Calculated properties

1. amorphous phase of In-Ga-Zn-O with 3:1:2 cation stoichiometry, O atom (bonded to 1 In and 3 Zn; 3.10 Å from the defect) at an O vacancy with one H 2.8 Å away (charge -1; as H on metal; the missing O was bonded to 1 In, 1 Ga and 2 Zn; the metals nearest to the vacant site are Ga at 1.5 Å, In at 1.8 Å, Zn at 2.7 Å, Zn at 2.9 Å and Zn at 3.0 Å): HSE06 on r2SCAN geometries (remark: such values missed their lab check; a learned potential made the glass; it may ionize in a larger cell; metals trap two of the electrons, and in HSE06 such forms are almost never as stable as charge +1) ¹⁷O QCC (C_Q) 4.88 MHz
2. InGaZnO4 in the amorphous state, O atom (bonded to 1 In, 1 Ga and 1 Zn; 3.29 Å from the defect) at an O vacancy holding one H (charge -1; as H on metal; the missing O was bonded to 3 In; nearest metals In at 1.7 Å, In at 1.8 Å, In at 2.2 Å, Zn at 3.1 Å and In at 3.2 Å): HSE06 on r2SCAN geometries (remark: such values missed their lab check; a learned potential made the glass; it may ionize in a larger cell; metals trap two of the electrons, and in HSE06 such forms are almost never as stable as charge +1) ¹⁷O QCC (C_Q) 4.42 MHz
3. amorphous phase of In-Ga-Zn-O with 5:1:6 cation stoichiometry, O atom (bonded to 1 In and 3 Zn; 2.59 Å from the defect) at an O vacancy holding one H (charge -1; as H on metal; the missing O was bonded to 1 In, 1 Ga and 2 Zn; nearest metals Ga at 1.5 Å, Zn at 1.9 Å, In at 2.0 Å, Zn at 2.7 Å and Zn at 2.8 Å): DFT-r2SCAN (remark: such values missed their lab check; a learned potential made the glass; it may ionize in a larger cell; metals trap two of the electrons, and in HSE06 such forms are almost never as stable as charge +1) ¹⁷O QCC (C_Q) 3.42 MHz, ηQ 0.84
4. amorphous Ga-Zn oxide (Ga:Zn = 1:2), O atom (bonded to 3 Ga; 3.24 Å from the defect) at interstitial H (charge -1; as a hydroxyl; nearest metals Ga at 2.3 Å, Ga at 2.5 Å, Ga at 2.5 Å, Zn at 3.0 Å and Zn at 3.5 Å): HSE06 on r2SCAN geometries (remark: such values missed their lab check; a learned potential made the glass; metals trap two of the electrons, and in HSE06 such forms are almost never as stable as charge +1) ¹⁷O QCC (C_Q) 6.29 MHz
5. amorphous In-Ga oxide (In:Ga = 1:2), O atom (bonded to 1 In and 2 Ga; 3.75 Å from the defect) at interstitial H (charge -1; as H on metal; nearest metals Ga at 1.7 Å, Ga at 1.9 Å, In at 3.3 Å, Ga at 3.4 Å and Ga at 3.4 Å): HSE06 on r2SCAN geometries (remark: such values missed their lab check; a learned potential made the glass; usually not the lowest form at this charge) ¹⁷O QCC (C_Q) 4.77 MHz
6. amorphous In-Zn oxide (In:Zn = 5:1), O atom (bonded to 3 In; 3.76 Å from the defect) at interstitial H (charge +1; as a hydroxyl; nearest metals In at 2.6 Å, In at 2.8 Å, In at 2.9 Å, In at 2.9 Å and In at 3.1 Å): LAK on r2SCAN geometries (remark: such values missed their lab check; a learned potential made the glass) ¹⁷O QCC (C_Q) 4.30 MHz
7. amorphous phase of In-Ga-Zn-O with 3:2:1 cation stoichiometry, O atom (bonded to 1 In, 1 Ga and 1 Zn at 1.83 to 2.15 Å) (the lower in coupling of 2 such), pristine, quenched model 7: r2SCAN with semicore states (remark: such values missed their lab check; a learned potential made the glass) ¹⁷O QCC (C_Q) 4.45 MHz
8. amorphous Ga-Zn oxide (Ga:Zn = 5:1), O atom (bonded to 3 Ga at 1.84 to 1.89 Å), defect-free, quenched sample 6: r2SCAN with semicore states (remark: such values missed their lab check; a learned potential made the glass) ¹⁷O QCC (C_Q) 6.14 MHz
9. amorphous phase of In-Ga-Zn-O with 5:1:3 cation stoichiometry, O atom (neighbours Zn at 1.91 Å (which has 4 O), Zn at 1.93 Å (4 O), In at 2.12 Å (4 O); 2.85 Å from the defect) at an O vacancy holding two H (charge 0; as two H on metals; the missing O was bonded to 2 In, 1 Ga and 1 Zn; nearest metals Zn at 2.1 Å, Ga at 2.1 Å, In at 2.2 Å, In at 2.3 Å and In at 3.4 Å): LAK on r2SCAN geometries (remark: such values missed their lab check; a learned potential made the glass) ¹⁷O QCC (C_Q) 4.03 MHz, ηQ 0.34
10. amorphous In-Ga-Zn oxide (In:Ga:Zn = 4:1:1), O atom (bonded to 2 In, 1 Ga and 1 Zn; 2.45 Å from the defect) at an O vacancy (charge +2; the missing O was bonded to 4 In; nearest metals In at 2.0 Å, In at 2.6 Å, In at 2.6 Å, In at 2.7 Å and In at 3.6 Å): HSE06 on r2SCAN geometries (remark: such values missed their lab check; a learned potential made the glass; includes a lasting rearrangement of the glass) ¹⁷O QCC (C_Q) 4.70 MHz
11. amorphous phase of In-Ga-Zn-O with 1:3:6 cation stoichiometry, O atom (bonded to 1 In, 1 Ga and 2 Zn at 1.99 to 2.11 Å), pristine, quenched model 6: LAK on r2SCAN geometries (remark: such values missed their lab check; a learned potential made the glass) ¹⁷O QCC (C_Q) 2.48 MHz
12. In-Zn-O in the amorphous phase (In:Zn at. ratio 1:3), O atom (bonded to 4 Zn; 3.08 Å from the defect) at interstitial H (charge +1; as a hydroxyl; nearest metals Zn at 2.4 Å, Zn at 2.5 Å, In at 2.6 Å, In at 2.9 Å and Zn at 2.9 Å): HSE06 on r2SCAN geometries (remark: such values missed their lab check; a learned potential made the glass; includes a lasting rearrangement of the glass; the sign means little, as η is near 1) ¹⁷O QCC (C_Q) 1.55 MHz
13. amorphous phase of In-Ga-Zn-O with 10:1:1 cation stoichiometry, O atom (bonded to 4 In; 3.96 Å from the defect) at an O vacancy holding one H (charge -1; as H on metal; the missing O was bonded to 4 In; nearest metals In at 2.0 Å, In at 2.0 Å, In at 2.5 Å, In at 2.5 Å and Zn at 3.4 Å): DFT-r2SCAN (remark: such values missed their lab check; a learned potential made the glass; it may ionize in a larger cell; metals trap two of the electrons, and in HSE06 such forms are almost never as stable as charge +1) ¹⁷O QCC (C_Q) -1.79 MHz, ηQ 0.86
14. amorphous phase of In-Ga-Zn-O with 2:1:1 cation stoichiometry, O atom (bonded to 2 In, 1 Ga and 1 Zn; 2.71 Å from the defect) at an O vacancy holding one H (charge -1; as H on metal; the missing O was bonded to 1 In and 2 Ga; nearest metals Ga at 1.9 Å, Ga at 2.0 Å, In at 2.3 Å, In at 3.0 Å and Zn at 3.5 Å): LAK on r2SCAN geometries (remark: such values missed their lab check; a learned potential made the glass; it may ionize in a larger cell; metals trap two of the electrons, and in HSE06 such forms are almost never as stable as charge +1) ¹⁷O QCC (C_Q) -2.00 MHz
15. Ga-Zn-O in the amorphous phase (Ga:Zn at. ratio 1:1), O atom (bonded to 2 Ga and 1 Zn; 3.11 Å from the defect) at an O vacancy (charge +2; the missing O was bonded to 2 Ga and 1 Zn; nearest metals Ga at 3.0 Å, Zn at 3.0 Å, Ga at 3.0 Å, Ga at 3.0 Å and Ga at 3.7 Å): LAK on r2SCAN geometries (remark: such values missed their lab check; a learned potential made the glass; includes a lasting rearrangement of the glass) ¹⁷O QCC (C_Q) 4.67 MHz
16. In-Zn-O in the amorphous phase (In:Zn at. ratio 1:5), O atom (bonded to 4 Zn; 3.59 Å from the defect) at interstitial H (charge +1; as a hydroxyl; nearest metals Zn at 2.2 Å, Zn at 2.4 Å, Zn at 2.4 Å, Zn at 2.7 Å and In at 2.7 Å): HSE06 on r2SCAN geometries (remark: such values missed their lab check; a learned potential made the glass; includes a lasting rearrangement of the glass) ¹⁷O QCC (C_Q) 2.92 MHz